DFT results

Crystal & Space group & Case & Method & Remark & Result \\
\hline
SmRh & Pm-3m & - & r2SCAN & - & calculated band gap 0.00 eV \\
Br6 Cs2 Mn1 Sr1 & P3̄m1, no. 164 & - & HSE06 & - & cell volume per atom 40.1 Å^3/atom \\
BaLa3 & P4/mmm & (110) surface, 10.5 Å film & r2SCAN & - & mean nearest-neighbor separation 3.615 Å; slab thickness d between the centres of the outermost atoms 9.195 Å; shortest interatomic distance 3.458 Å \\
Ba2 La1 O7 Ti2 & I4/mmm, no. 139 & neutral hydrogen in an interstitial position, supercell size: 24 atoms & PBEsol & - & mean density of states in a window of roughly ±0.4 eV centred on E_F 0.171 states/eV per atom \\
TlCdCrCl6 & P312 & (11-20) surface, 9.7 Å film & HSE06 & - & ionization potential 8.02 eV \\
Cr1 O5 P1 & Cc, no. 9 & neutral oxygen vacancy (site 2 of 5), relative to the pure elements, supercell of 28 atoms & HSE06 & doubtful: it includes the strain energy of another functional's geometry & defect formation enthalpy ΔH_f 1.76 eV \\
Ba2 Ir1 O6 Zn1 & Fm3̄m, no. 225 & - & r2SCAN & not the ground state & largest single-site spin moment (m_max) 1.313 Bohr magnetons \\
Al4 Au2 Si1 Y1 & P4/nmm, no. 129 & - & HSE12 & - & mean density of states in a window of roughly ±0.4 eV centred on E_F 0.170 states/eV per atom \\
Mo3 Ta1 (100) surface & C2/m, no. 12 & film thickness 6.3 Å & HSE06 & - & electron work function 3.84 eV \\
Y3Zn2Si4 & C2/m & - & HSE06 & - & mean density of states in a window of roughly ±0.4 eV centred on E_F 0.245 states/eV per atom \\
MgNd2Ni2 & P4/mbm & - & PBEsol & - & cell volume per atom 20.2 Å^3/atom \\
Ag1 Nb3 & Fm3̄m, no. 225 & - & LDA & - & shear sound speed (polycrystalline) 2.047 km s⁻¹; elastic Debye temperature θ_D 268.0 K \\